According to r2SCAN, Ni2RhSb in P4/mmm has an unscreened Drude plasma energy of 2.94 eV, a minimum unscreened plasma energy over polarizations of 2.43 eV, a lowest bulk plasmon energy of 16.49 eV, a plasmonic quality factor −ε_1/ε_2 at 633 nm of 0.23, a solar absorptivity of the opaque material of 37 % and a daylight transmittance of a 10 nm film of 17 %.

According to r2SCAN, Ba2BiO4 in I4/mmm has an unscreened Drude plasma energy of 2.81 eV, a minimum unscreened plasma energy over polarizations of 0.15 eV, a lowest bulk plasmon energy of 1.60 eV, an interband transition threshold of 2.62 eV, an above-plasmon transparency window width of 1.02 eV and a solar absorptivity of the opaque material of 68 %.